Computed values

According to LDA (VWN), TiAu2Zn in P4/mmm (on the lattice of TiAu2Al) has a density of states within about 0.2 eV of the Fermi level of 0.883 states/eV per atom, a mean Fermi velocity of 4.199 10⁵ m/s and a largest spin moment on one atom of 0.000 μB.